Simulation summary

When trigonal AgAlS2 in P3m1, No. 156 is calculated with DD-RSH-CAM, the calculated bandgap energy is 3.00 eV. When AgAlS2 (chalcopyrite, I-42d) is measured, the band gap is 3.13 eV.
We ran HSE06@PBE on tetragonal ordered Mo0.5W0.5O3 in P4mm, No. 99 (-1% biaxial strain in the (001) plane) and found that its calculated bandgap energy is 1.80 eV.
We ran r2SCAN+SOC on orthorhombic Hf3Ga3Al2 in Pmmm, No. 47 and found that its calculated bandgap energy is 0.00 eV.
We ran HSE12s on trigonal CoPdNiSi6 in P3m1, No. 156 and found that its calculated bandgap energy is 0.00 eV.
When Nb5AlC2 in P-6m2 (on the lattice of Zr5AlC2) is calculated with PBEsol, the calculated bandgap energy is 0.00 eV.
We ran PBE0 on triclinic C16H4Cl4N4 in P-1, No. 2 (+1% biaxial strain in the (001) plane, other dimensions held) and found that its calculated bandgap energy is 2.99 eV.
When BaSr2S3 in Immm is calculated with PBEsol+SOC, the calculated bandgap energy is 2.12 eV.
We ran optB88-vdW on K2O in Pnma and found that its calculated bandgap energy is 2.31 eV.
We ran r²SCAN on tetragonal BaCaMnO4 in I4mm, No. 107 (+1.5% uniaxial strain along [001]) and found that its calculated bandgap energy is 1.00 eV.
We ran LDA on MnCo2Al in Fm-3m and found that its calculated bandgap energy is 0.00 eV.
We ran GW (G0W0 from PBE) on cubic YNiSb in F-43m, No. 216 and found that its calculated bandgap energy is 0.89 eV.
When orthorhombic Zr4As3O in Cmmm, No. 65 is calculated with r2SCAN+rVV10, the calculated bandgap energy is 0.00 eV.
We ran SCAN on Ca2Hf7O16 in R-3 and found that its calculated bandgap energy is 4.89 eV.
When trigonal Pt3SSe5 in P31m, No. 157 is calculated with HSE06+D3(BJ), the calculated bandgap energy is 0.17 eV.
When monoclinic ordered BaSi0.25Ge0.75 in Cm, No. 8 is calculated with AM05, the calculated bandgap energy is 0.00 eV.
We ran PBEsol on rhombohedral Mg2Zn3S2Te3 in R3m, No. 160 (-3% uniaxial strain along [1-100]) and found that its calculated bandgap energy is 0.47 eV.